- aqueous oxidation of the Si-H bond of Si(OSiH3)2(SiH3)-H (a cluster model of silicon's native oxide) by H2O2, stepwise oxidation mechanism, 3 additional explicit waters, etchant concentration 1 mol/L: ωB97M-V/SMD//B3LYP-D4 (remark: this method missed its lab check; the change with temperature is unreliable) overall free-energy barrier ΔG‡ (80 °C, largest climb from the reactants or any earlier minimum) 128.8 kJ/mol, log10 of the reaction rate per bond in 1/s from the Eyring equation at 80 °C with 1 M etchant -6.2
- breaking of the Si-O bond by H2O attack on Si(OSiH3)2(CH3)-OSiH3 (a molecular model of low-k organosilicate) in aqueous media, neat H₂O, associative path, 3 added explicit H₂O: ωB97M-V/SMD//B3LYP-D4 (remark: this method missed its lab check; the change with temperature is unreliable) overall free-energy barrier ΔG‡ (80 °C, largest climb from the reactants or any earlier minimum) 124.7 kJ/mol, lg(k/s⁻¹) per bond from Eyring theory in pure H2O at 80 °C -5.6, overall free-energy barrier ΔG‡ (160 °C, largest climb from the reactants or any earlier minimum) 141.2 kJ/mol, lg(k/s⁻¹) per bond from Eyring theory in pure H2O at 160 °C -4.1
- the aqueous cleavage of the Ge-H bond of GeH(GeH3)2-H (a cluster model of germanium) by water (helped by H3PO4), 3 further explicit waters, etchant at 1 mol/L, direct path with no adduct: ωB97M-V/SMD//B3LYP-D4 (remark: this method missed its lab check; the change with temperature is unreliable; ωB97M-V's barriers for Ge and SiGe are far above those from measured etch rates) overall free-energy barrier ΔG‡ (80 °C, largest climb from the reactants or any earlier minimum) 168.7 kJ/mol, log10 of the reaction rate per bond in 1/s from the Eyring equation at 80 °C with 1 M etchant -12.1, overall free-energy barrier ΔG‡ (160 °C, largest climb from the reactants or any earlier minimum) 184.7 kJ/mol, log10 of the reaction rate per bond in 1/s from the Eyring equation at 160 °C with 1 M etchant -9.3
- the aqueous cleavage of the Si-O bond of Si(OSiH3)(CH3)2-OSiH3 (a cluster model of a low-k organosilicate) by water, 3 further explicit waters, in pure water, associative path: ωB97M-V/SMD//B3LYP-D4 (remark: this method missed its lab check; the change with temperature is unreliable) overall free-energy barrier ΔG‡ (80 °C, largest climb from the reactants or any earlier minimum) 139.7 kJ/mol, lg(k/s⁻¹) per bond from Eyring theory in pure H2O at 80 °C -7.8, overall free-energy barrier ΔG‡ (160 °C, largest climb from the reactants or any earlier minimum) 154.8 kJ/mol, lg(k/s⁻¹) per bond from Eyring theory in pure H2O at 160 °C -5.7
- H2SO4-induced splitting of the Si–N bond in a water-solvated silicon nitride cluster (Si(NH2)3-N(SiH3)2), 1 M pre-complexed etchant, +3 explicit H2O, associative route: ωB97M-V/SMD//B3LYP-D4 (remark: this method missed its lab check; the change with temperature is unreliable; probably overstates the barrier, as another protonated group would leave first; ωB97M-V's Si-N barriers are far below those from measured etch rates) overall free-energy barrier ΔG‡ (80 °C, largest climb from the reactants or any earlier minimum) 84.9 kJ/mol, common logarithm of the transition-state theory (TST) rate per bond per second with 1 molar pre-associated etchant at 80 °C 0.3, overall free-energy barrier ΔG‡ (160 °C, largest climb from the reactants or any earlier minimum) 87.5 kJ/mol, common logarithm of the transition-state theory (TST) rate per bond per second with 1 molar pre-associated etchant at 160 °C 2.4
- the aqueous cleavage of the Ge-Si bond of GeHF2-SiH3 (a cluster model of SiGe) by OH⁻, 3 further explicit waters, etchant at 1 mol/L, associative path: ωB97M-V/SMD//B3LYP-D4 (remark: this method missed its lab check; the change with temperature is unreliable; rough, as its top isn't a saddle; ωB97M-V's barriers for Ge and SiGe are far above those from measured etch rates) overall free-energy barrier ΔG‡ (80 °C, largest climb from the reactants or any earlier minimum) 131.3 kJ/mol, log10 of the reaction rate per bond in 1/s from the Eyring equation at 80 °C with 1 M etchant -6.6
- Si–N bond cleavage in Si(OH)3-NHSi(CH3)3 (a cluster model of SiCN) by OH⁻ in aqueous solution, associative attack at 1 molar etchant, with 3 more water molecules included explicitly: ωB97M-V/SMD//B3LYP-D4 (remark: this method missed its lab check; the change with temperature is unreliable; ωB97M-V's Si-N barriers are far below those from measured etch rates) overall free-energy barrier ΔG‡ (80 °C, largest climb from the reactants or any earlier minimum) 64.8 kJ/mol, log10 of the reaction rate per bond in 1/s from the Eyring equation at 80 °C with 1 M etchant 3.3
- aqueous-phase Al–N bond scission in the AlN cluster model Al(OH)2(H2O)-NHAl(OH)2(H2O) by HO2⁻ without O–O cleavage in the anion, 3 additional explicit waters, etchant concentration 1 mol/L, via initial coordination of the entering group to the metal: ωB97M-V/SMD//B3LYP-D4 (remark: this method missed its lab check; the change with temperature is unreliable; the metal has fewer neighbors than in many solids, so may react far more easily than its film; the metal may hold too few waters; ωB97M-V's barriers on metals are below measured ones; forms with a further bridge, which can be much lower, were left out) overall free-energy barrier ΔG‡ (80 °C, largest climb from the reactants or any earlier minimum) 65.9 kJ/mol, log10 of the reaction rate per bond in 1/s from the Eyring equation at 80 °C with 1 M etchant 3.1
- Si–C bond cleavage by aqueous OH⁻ in the low-k organosilicate cluster model SiF3-CH3, associative attack at 1 molar etchant, with 2 more water molecules included explicitly: ωB97M-V/SMD//B3LYP-D4 (remark: this method missed its lab check; the change with temperature is unreliable) overall free-energy barrier ΔG‡ (80 °C, largest climb from the reactants or any earlier minimum) 143.0 kJ/mol, log10 of the reaction rate per bond in 1/s from the Eyring equation at 80 °C with 1 M etchant -8.3
- aqueous-phase oxidation of the silicon–germanium bond in Si(GeH3)(OH)2-GeH3 (a model cluster for SiGe) using H2O2 as the oxidant along with NH3, +3 explicit H2O, [preassociated etchant] = 1 M, stepwise oxidation: ωB97M-V/SMD//B3LYP-D4 (remark: this method missed its lab check; the change with temperature is unreliable; ωB97M-V's barriers for Ge and SiGe are far above those from measured etch rates) overall free-energy barrier ΔG‡ (80 °C, largest climb from the reactants or any earlier minimum) 54.3 kJ/mol, common logarithm of the transition-state theory (TST) rate per bond per second with 1 molar pre-associated etchant at 80 °C 4.8
- aqueous-phase Si–N bond cleavage by H2O in the silicon nitride model cluster Si(OH)2F-NHSiH3, neat H₂O, associative path, 3 added explicit H₂O: ωB97M-V/SMD//B3LYP-D4 (remark: this method missed its lab check; the change with temperature is unreliable; ωB97M-V's Si-N barriers are far below those from measured etch rates) overall free-energy barrier ΔG‡ (80 °C, largest climb from the reactants or any earlier minimum) 70.4 kJ/mol, lg(k/s⁻¹) per bond from Eyring theory in pure H2O at 80 °C 2.5, overall free-energy barrier ΔG‡ (160 °C, largest climb from the reactants or any earlier minimum) 86.4 kJ/mol, lg(k/s⁻¹) per bond from Eyring theory in pure H2O at 160 °C 2.5
- the aqueous cleavage of the Si-N bond of Si(OH)3-NH2 (a cluster model of silicon nitride) by acid hydrolysis with H3O⁺, 4 further explicit waters, etchant at 1 mol/L, associative path: ωB97M-V/SMD//B3LYP-D4 (remark: this method missed its lab check; the change with temperature is unreliable; ωB97M-V's Si-N barriers are far below those from measured etch rates) overall free-energy barrier ΔG‡ (80 °C, largest climb from the reactants or any earlier minimum) 28.8 kJ/mol, log10 of the reaction rate per bond in 1/s from the Eyring equation at 80 °C with 1 M etchant 8.6, overall free-energy barrier ΔG‡ (160 °C, largest climb from the reactants or any earlier minimum) 32.4 kJ/mol, log10 of the reaction rate per bond in 1/s from the Eyring equation at 160 °C with 1 M etchant 9.0
- cleavage of the Ge–O bond in GeH3-OH by aqueous HF2⁻, associative attack at 1 molar etchant, with 3 more water molecules included explicitly: ωB97M-V/SMD//B3LYP-D4 (remark: this method missed its lab check; the change with temperature is unreliable; rough, as its top isn't a saddle) overall free-energy barrier ΔG‡ (80 °C, largest climb from the reactants or any earlier minimum) 63.6 kJ/mol, log10 of the reaction rate per bond in 1/s from the Eyring equation at 80 °C with 1 M etchant 3.5
- Hf–O bond-breaking reaction between HF2⁻ and Hf(OH)3-OSi(OH)3 (hafnium silicate in the cluster approximation) under aqueous conditions, 3 additional explicit waters, etchant concentration 1 mol/L, via initial coordination of the entering group to the metal: ωB97M-V/SMD//B3LYP-D4 (remark: this method missed its lab check; the change with temperature is unreliable; rough, as its top isn't a saddle; the metal has fewer neighbors than in many solids, so may react far more easily than its film; the metal may hold too few waters; ωB97M-V's barriers on metals are below measured ones; forms with a further bridge, which can be much lower, were left out) overall free-energy barrier ΔG‡ (80 °C, largest climb from the reactants or any earlier minimum) 61.3 kJ/mol, log10 of the reaction rate per bond in 1/s from the Eyring equation at 80 °C with 1 M etchant 3.8
- the aqueous cleavage of the Y-O bond of Y(OH)2(H2O)-OY(OH)2(H2O) (a cluster model of Y2O3) by HF with H3O⁺, 3 further explicit waters, etchant at 1 mol/L, its parts already together, a path on which the metal first binds the new group: ωB97M-V/SMD//B3LYP-D4 (remark: this method missed its lab check; the change with temperature is unreliable; rough, as its top isn't a saddle; the metal has fewer neighbors than in many solids, so may react far more easily than its film; the metal may hold too few waters; ωB97M-V's barriers on metals are below measured ones; forms with a further bridge, which can be much lower, were left out) overall free-energy barrier ΔG‡ (80 °C, largest climb from the reactants or any earlier minimum) 40.5 kJ/mol, common logarithm of the transition-state theory (TST) rate per bond per second with 1 molar pre-associated etchant at 80 °C 6.9
- Si–O bond-breaking reaction in HF-assisted aqueous hydrolysis of a low-k organosilicate, modeled by the Si(OSiH3)2(CH3)-OSiH3 cluster, direct mechanism with no adduct intermediate, 3 additional explicit waters, etchant concentration 1 mol/L: ωB97M-V/SMD//B3LYP-D4 (remark: this method missed its lab check; the change with temperature is unreliable) overall free-energy barrier ΔG‡ (80 °C, largest climb from the reactants or any earlier minimum) 117.4 kJ/mol, log10 of the reaction rate per bond in 1/s from the Eyring equation at 80 °C with 1 M etchant -4.5
- GeH(SiH3)(OH)-H + H2O (aqueous Ge-H cleavage, SiGe cluster model), direct reaction in pure water with 3 more waters included explicitly, no intermediate adduct: ωB97M-V/SMD//B3LYP-D4 (remark: this method missed its lab check; the change with temperature is unreliable; ωB97M-V's barriers for Ge and SiGe are far above those from measured etch rates) overall free-energy barrier ΔG‡ (80 °C, largest climb from the reactants or any earlier minimum) 170.7 kJ/mol, lg(k/s⁻¹) per bond from Eyring theory in pure H2O at 80 °C -12.4, overall free-energy barrier ΔG‡ (160 °C, largest climb from the reactants or any earlier minimum) 183.9 kJ/mol, lg(k/s⁻¹) per bond from Eyring theory in pure H2O at 160 °C -9.2
- reaction of the F⁻ anion with the silicon nitride model compound Si(OH)3-NHSi(OH)3 to break the Si–N bond under aqueous conditions, associative attack at 1 molar etchant, with 3 more water molecules included explicitly: ωB97M-V/SMD//B3LYP-D4 (remark: this method missed its lab check; the change with temperature is unreliable; ωB97M-V's Si-N barriers are far below those from measured etch rates) overall free-energy barrier ΔG‡ (80 °C, largest climb from the reactants or any earlier minimum) 66.3 kJ/mol, log10 of the reaction rate per bond in 1/s from the Eyring equation at 80 °C with 1 M etchant 3.1
- the aqueous cleavage of the Si-Si bond of SiH3-SiH3 (a cluster model of silicon) by water, 3 further explicit waters, in pure water, direct path with no adduct: ωB97M-V/SMD//B3LYP-D4 (remark: this method missed its lab check; the change with temperature is unreliable) overall free-energy barrier ΔG‡ (80 °C, largest climb from the reactants or any earlier minimum) 139.9 kJ/mol, lg(k/s⁻¹) per bond from Eyring theory in pure H2O at 80 °C -7.8, overall free-energy barrier ΔG‡ (160 °C, largest climb from the reactants or any earlier minimum) 151.5 kJ/mol, lg(k/s⁻¹) per bond from Eyring theory in pure H2O at 160 °C -5.3
- aqueous SiH2(SiH3)–Br + F⁻ reaction (Si–Br scission, cluster model of Si after halogen etching), associative attack at 1 molar etchant, with 3 more water molecules included explicitly: ωB97M-V/SMD//B3LYP-D4 (remark: this method missed its lab check; the change with temperature is unreliable; rough, as its top isn't a saddle) overall free-energy barrier ΔG‡ (80 °C, largest climb from the reactants or any earlier minimum) 40.1 kJ/mol, log10 of the reaction rate per bond in 1/s from the Eyring equation at 80 °C with 1 M etchant 6.9
- aqueous Si(NH2)(OH)2-OSiH3 + HF + H3O⁺ reaction (Si–O cleavage, silicon oxynitride cluster model), 1 M pre-complexed etchant, +3 explicit H2O, associative route: ωB97M-V/SMD//B3LYP-D4 (remark: this method missed its lab check; the change with temperature is unreliable; probably overstates the barrier, as another protonated group would leave first) overall free-energy barrier ΔG‡ (80 °C, largest climb from the reactants or any earlier minimum) 42.9 kJ/mol, common logarithm of the transition-state theory (TST) rate per bond per second with 1 molar pre-associated etchant at 80 °C 6.5
- aqueous reaction Zr(OH)3-OSi(OH)3 + H3PO4 (Zr–O cleavage, Zr silicate cluster model), 3 additional explicit waters, etchant concentration 1 mol/L, via initial coordination of the entering group to the metal: ωB97M-V/SMD//B3LYP-D4 (remark: this method missed its lab check; the change with temperature is unreliable; the metal has fewer neighbors than in many solids, so may react far more easily than its film; the metal may hold too few waters; ωB97M-V's barriers on metals are below measured ones; forms with a further bridge, which can be much lower, were left out) overall free-energy barrier ΔG‡ (80 °C, largest climb from the reactants or any earlier minimum) 51.8 kJ/mol, log10 of the reaction rate per bond in 1/s from the Eyring equation at 80 °C with 1 M etchant 5.2, overall free-energy barrier ΔG‡ (160 °C, largest climb from the reactants or any earlier minimum) 53.2 kJ/mol, log10 of the reaction rate per bond in 1/s from the Eyring equation at 160 °C with 1 M etchant 6.5
- H2PO4⁻-promoted hydrolytic scission of the Si–N bond of the Si3N4 model cluster Si(NH2)3-N(SiH3)2 in water, associative attack at 1 molar etchant, with 3 more water molecules included explicitly: ωB97M-V/SMD//B3LYP-D4 (remark: this method missed its lab check; the change with temperature is unreliable; probably overstates the barrier, as another protonated group would leave first; a lower path may exist; ωB97M-V's Si-N barriers are far below those from measured etch rates) ΔG‡ at 80 °C (maximum rise in G from the reactants or any prior on- or off-path minimum) 122.3 kJ/mol, log10 of the reaction rate per bond in 1/s from the Eyring equation at 80 °C with 1 M etchant -5.2, ΔG‡ at 160 °C (maximum rise in G from the reactants or any prior on- or off-path minimum) 120.7 kJ/mol, log10 of the reaction rate per bond in 1/s from the Eyring equation at 160 °C with 1 M etchant -1.6
- Ge–H bond scission by OH⁻(aq) in the SiGe model cluster Ge(SiH3)2(OH)–H, associative attack at 1 molar etchant, with 3 more water molecules included explicitly: ωB97M-V/SMD//B3LYP-D4 (remark: this method missed its lab check; the change with temperature is unreliable; rough, as its top isn't a saddle; ωB97M-V's barriers for Ge and SiGe are far above those from measured etch rates) overall free-energy barrier ΔG‡ (80 °C, largest climb from the reactants or any earlier minimum) 108.0 kJ/mol, log10 of the reaction rate per bond in 1/s from the Eyring equation at 80 °C with 1 M etchant -3.1
- aqueous cleavage of the Si-O bond of SiF-O at a corner of the cage Si4O6, whose other corners bear H (a cluster model of SiO2) by HF with H3O⁺, 1 M pre-complexed etchant, +3 explicit H2O, associative route: ωB97M-V/SMD//B3LYP-D4 (remark: this method missed its lab check; the change with temperature is unreliable) overall free-energy barrier ΔG‡ (80 °C, largest climb from the reactants or any earlier minimum) 58.7 kJ/mol, common logarithm of the transition-state theory (TST) rate per bond per second with 1 molar pre-associated etchant at 80 °C 4.2
- reaction in which H2PO4⁻ cleaves the Ti–N bond of Ti(OH)3-NHTi(OH)3, a model fragment of an oxidised titanium nitride surface, in an aqueous medium, 3 additional explicit waters, etchant concentration 1 mol/L, via initial coordination of the entering group to the metal: ωB97M-V/SMD//B3LYP-D4 (remark: this method missed its lab check; the change with temperature is unreliable; the metal has fewer neighbors than in many solids, so may react far more easily than its film; the metal may hold too few waters; ωB97M-V's barriers on metals are below measured ones; forms with a further bridge, which can be much lower, were left out) overall free-energy barrier ΔG‡ (80 °C, largest climb from the reactants or any earlier minimum) 33.3 kJ/mol, log10 of the reaction rate per bond in 1/s from the Eyring equation at 80 °C with 1 M etchant 7.9, overall free-energy barrier ΔG‡ (160 °C, largest climb from the reactants or any earlier minimum) 32.5 kJ/mol, log10 of the reaction rate per bond in 1/s from the Eyring equation at 160 °C with 1 M etchant 9.0
- aqueous-phase Ge–Si bond scission by HF2⁻ in the Ge(OSiH3)(SiH3)2-SiH3 model cluster for SiGe under native oxide, associative attack at 1 molar etchant, with 3 more water molecules included explicitly: ωB97M-V/SMD//B3LYP-D4 (remark: this method missed its lab check; the change with temperature is unreliable; ωB97M-V's barriers for Ge and SiGe are far above those from measured etch rates) overall free-energy barrier ΔG‡ (80 °C, largest climb from the reactants or any earlier minimum) 155.3 kJ/mol, log10 of the reaction rate per bond in 1/s from the Eyring equation at 80 °C with 1 M etchant -10.1
- Ge-H bond cleavage in GeH(SiH3)2-H (SiGe cluster model) by aqueous HF, direct mechanism with no adduct intermediate, 3 additional explicit waters, etchant concentration 1 mol/L: ωB97M-V/SMD//B3LYP-D4 (remark: this method missed its lab check; the change with temperature is unreliable; ωB97M-V's barriers for Ge and SiGe are far above those from measured etch rates) overall free-energy barrier ΔG‡ (80 °C, largest climb from the reactants or any earlier minimum) 156.3 kJ/mol, log10 of the reaction rate per bond in 1/s from the Eyring equation at 80 °C with 1 M etchant -10.3
- the aqueous cleavage of the Ge-H bond of GeH(SiH3)2-H (a cluster model of SiGe) by OH⁻, 3 further explicit waters, etchant at 1 mol/L, direct path with no adduct: ωB97M-V/SMD//B3LYP-D4 (remark: this method missed its lab check; the change with temperature is unreliable; ωB97M-V's barriers for Ge and SiGe are far above those from measured etch rates) overall free-energy barrier ΔG‡ (80 °C, largest climb from the reactants or any earlier minimum) 134.6 kJ/mol, log10 of the reaction rate per bond in 1/s from the Eyring equation at 80 °C with 1 M etchant -7.0
- Si–H oxidation in SiH(SiH3)2–H (Si cluster model) by H2SO5(aq), one-step oxidation by 1 molar preassociated etchant with 3 added explicit waters: ωB97M-V/SMD//B3LYP-D4 (remark: this method missed its lab check; the change with temperature is unreliable; B3LYP-D4 and ωB97M-V disagree, so the saddle may be misplaced; probably too high, as this functional overestimates saddles with a long O-O bond) overall free-energy barrier ΔG‡ (80 °C, largest climb from the reactants or any earlier minimum) 153.9 kJ/mol, common logarithm of the transition-state theory (TST) rate per bond per second with 1 molar pre-associated etchant at 80 °C -9.9, overall free-energy barrier ΔG‡ (130 °C, largest climb from the reactants or any earlier minimum) 162.1 kJ/mol, common logarithm of the transition-state theory (TST) rate per bond per second with 1 molar pre-associated etchant at 130 °C -8.1
- the aqueous cleavage of the Ga-P bond of Ga(OH)2(H2O)-PH2 (a cluster model of GaP) by OH⁻, 1 further explicit water, etchant at 1 mol/L, hydrolysis: ωB97M-V/SMD//B3LYP-D4 (remark: this method missed its lab check; the change with temperature is unreliable; the metal has fewer neighbors than in many solids, so may react far more easily than its film; the metal may hold too few waters; with so few waters the separated reactants lie too high, so the etchant seems too reactive; ωB97M-V's barriers on metals are below measured ones) overall free-energy barrier ΔG‡ (80 °C, largest climb from the reactants or any earlier minimum) 100.3 kJ/mol, log10 of the reaction rate per bond in 1/s from the Eyring equation at 80 °C with 1 M etchant -2.0
- aqueous oxidation of the Si-Si bond of SiH(OSiH3)2-SiH3 (a cluster model of silicon's native oxide) by HO2⁻, stepwise oxidation mechanism, 3 additional explicit waters, etchant concentration 1 mol/L: ωB97M-V/SMD//B3LYP-D4 (remark: this method missed its lab check; the change with temperature is unreliable) overall free-energy barrier ΔG‡ (80 °C, largest climb from the reactants or any earlier minimum) 37.8 kJ/mol, log10 of the reaction rate per bond in 1/s from the Eyring equation at 80 °C with 1 M etchant 7.3